First-principles data

| Crystal | Case | Functional | Result |
|---|---|---|---|
| aqueous [In(C2H3O2)2(H2O)4]⁺ | octahedral, singlet, ligand bound by 2 carboxyl O; ligand, in any protonation state: acetate | ωB97M-V/SMD//B3LYP-D4 with no outer waters | minimum WBI of the In–O bonds to the ligand's carboxyl donor atoms 0.41; highest WBI among the bonds from In to the ligand's carboxyl O atoms 0.42; minimum In–water Wiberg bond order 0.28; largest In–water Wiberg bond order 0.33 |
| In(C4H5NO4)(H2O)4⁺ (aq) | capped trigonal prismatic, singlet, ligand bound by 1 amine N and 2 carboxyl O; ligand, in any protonation state: iminodiacetate | ωB97M-V/SMD//B3LYP-D4 with no outer waters | minimum WBI of the In–O bonds to the ligand's carboxyl donor atoms 0.36; highest WBI among the bonds from In to the ligand's carboxyl O atoms 0.37; Wiberg index of the indium–amine nitrogen bond 0.31; minimum In–water Wiberg bond order 0.26; largest In–water Wiberg bond order 0.28 |